r2SCAN+rVV10//rev-vdW-DF2 gives CH₃CH₂I adsorbed on Ir(111) with a precoverage of 2.9 PF₃ nm⁻² (slab cell with a surface area of 1.03 nm²) (remark: the same calculation in rev-vdW-DF2 missed its lab check on clean surfaces) an Ead (negative = bound) of -1.40 eV and a ΔE_ads relative to the clean surface (positive = weaker adsorption) of 0.01 eV.
r2SCAN meta-GGA gives a free-standing 0.5 nm thick (100) film of AuAl2 (space group Fm-3m) (3 atomic layers, both faces Al-terminated) an optimized spacing between layers 1 and 2, counted from the top surface of 1.515 Å and an optimized spacing between layers 2 and 3, counted from the top surface of 1.515 Å.
r2SCAN meta-GGA predicts that an interstitial tungsten atom in zinc-blende GaAs (space group F4̄3m) (total spin moment of 3 μB in the +3 charge state and 2 μB in the +2 charge state) (remark: one charge would lose its carrier to a band; such barriers missed their lab check, and real ones can be far lower) has a Marcus barrier height for electron trapping at the defect with charge +3 of 1.57 eV, a classical activation energy for hole capture at charge +2, from the CC diagram of 0.15 eV and an Eb (Marcus), hole capture, q = +2 of 0.15 eV.
r2SCAN meta-GGA gives carbon at a substitutional site adjacent to sulfur at a substitutional site in diamond-cubic Ge (at the measured lattice, charge 0, C3v symmetry, local vibrational mode: the 2nd highest of 2) a harm. freq. of 300 cm-1 and a harmonic mode frequency ω (64-site supercell, Brillouin zone sampled at one point) of 317 cm-1.
ωB97M-V/SMD//B3LYP-D4 predicts that intermediate 2 for HF₂⁻/NH₄⁺ cleavage of the Si–N bond in Si(CH₃)₂(NH₂)–NHSiH₃, a cluster model of SiCN, in water (3 further explicit waters, etchant at 1 mol/L, its parts already together, associative path; at this point: adduct) has a Si-N Wiberg bond order (bond to the leaving group) of 0.59, an IAO charge on the central Si atom of 1.64 e, an IAO partial charge of the leaving nitrogen atom of -0.95 e and a Wiberg bond index of the newly formed Si–F bond of 0.47.
RPBE + Boltzmann transport gives CaNiIn₄ (space group Cmcm) (remark: the same calculation in r2SCAN missed its lab check) an a-axis phonon-limited resistivity at 373 K of 16.2 μΩ cm, a phonon-limited electrical resistivity along b at 373 K of 28.6 μΩ cm, a phonon-limited electrical resistivity along c at 373 K of 23.1 μΩ cm and a directionally averaged electron-phonon resistivity at 373 K of 21.4 μΩ cm.
TASK predicts that Hf on Si's site near the interface of monoclinic HfO2(001) on amorphous SiO2 (distance to interface 2 = 1.6 Å, in a-SiO₂, O coordination number 4) (remark: one site in one model; one charge is only metastable; includes a wider rearrangement of the stack; not converged with the cell's size; the same calculation in HSE06 missed its lab check) has an Et − EV (-1/-2, m-HfO₂) of 5.59 eV.
rev-vdW-DF2 predicts that Mo(C₆H₆)₂* → Mo(cyclo[CCHCHCHCHCH])(C₆H₆)* + H* on NH-precovered Mo(321) (10.8 NH/nm²) (slab cell with a surface area of 1.67 nm²) (remark: this method missed its lab check on clean surfaces' barriers; the clean surface was searched harder than the layer; it binds differently on the clean surface) has a ΔEa,app (covered − clean), with gas-phase reference states of 5.01 eV.
B2GP-PLYP-D3(BJ)//ωB97X-D3(BJ) gives the gas-phase dissociative ionization e⁻ + SbMe2Ph → SbMe2 + Ph⁺ + 2 e⁻ (remark: not checked against measurements) a reaction threshold energy from thermochemistry at 0 K of 11.19 eV.
PBE0-D3(BJ)/SMD//B3LYP-D4 predicts that the aqueous-phase reaction SiH₃-SiH₃ + NH₂O⁻ (Si–Si cleavage, Si cluster model) (3 additional explicit H₂O, etchant at 1 mol L⁻¹, associative reaction path) (remark: this method missed its lab check; the change with temperature is unreliable) has a log10(k_Eyring/s⁻¹) per bond at 80 °C with 1 mol/L etchant of 4.0.
HSE06 on r2SCAN geometries predicts that an In atom (bonded to 6 O; to 5 O without the defect; 3.71 Å from the defect) at an O vacancy (charge +2; the missing O was bonded to 3 In; nearest metals In at 2.3 Å, In at 2.4 Å, In at 2.5 Å, Zn at 3.2 Å and In at 3.4 Å) in amorphous In-Ga-Zn-O (In:Ga:Zn = 2:1:2) (remark: such values missed their lab check, which had only other elements; a learned potential made the glass; includes a lasting rearrangement of the glass) has a ¹¹⁵In quadrupole coupling C_Q (eQV_zz/h) of -244 MHz.
ωB97X-D3(BJ) predicts that the transition state of the gas-phase ligand exchange Ni(CH2CHCH2)Cp + SiH(CH3)3 → NiHCp + Si(CH2CHCH2)(CH3)3 (on the singlet potential energy surface) has a modulus of the imaginary frequency ω‡ of 135 cm-1, a length of the additional Ni-Si bond between the two reactants of 2.41 Å, a Mayer bond order (MBO) of the additional Ni–Si bond linking the reactants of 0.41 and a Hirshfeld charge of the first reactant fragment of 0.00 e.
r2SCAN on r2SCAN+rVV10 geometries gives an F atom (bonded to 2 W of the surface; one of 2 alike) of reacted CF3 (split into CF (on W) and 2 × F (on W)) on pristine W(110) (at a coverage of 0.88/nm²) (remark: other products may be lower) an initial-state Bader charge of F (no core hole) of -0.72 e, a net Bader charge of the core-ionized fluorine atom, core-hole charge included of -0.06 e and a change in adsorbate Bader electron population from the ground state to the core-hole state (overestimates electron transfer) of 0.39.
RPBE predicts that Ge at the coincidence interface of Rh(111) with Ti-terminated TiN(111) (one solute atom per 1.00 nm², matched at 16:13 surface cells, rotated by 13.9°, TiN strained by -0.4% and -0.4%) (remark: the same calculation in r2SCAN missed its lab check; an idealized interface, with no sites tried inside the TiN; the conductor would break within itself first) has an effect of solute on work of separation, per solute atom, Rice-Wang (positive = cohesion-enhancing, negative = embrittling), TiN-side fracture surface carrying the solute of -0.04 eV.
PW6B95-D3(BJ)//ωB97X-D3(BJ) gives the protolytic elimination of C₂H₆ from GaH(C₂H₅)₂ + H₂ to form GaH₂(C₂H₅) in the gas phase (remark: the same calculation in ωB97M-V missed its lab check on activation energies) a ΔH‡ (298 K, singlet path, vs. separated reactants) of 123.5 kJ/mol.
LAK on r2SCAN geometries gives an O atom (bonded to 2 Ga and 1 Zn at 1.80 to 2.02 Å) in amorphous Ga-Zn-O with Ga:Zn = 1:2 (defect-free quenched configuration #4) (remark: such values missed their lab check; a learned potential made the glass) a ¹⁷O QCC (C_Q) of 4.68 MHz.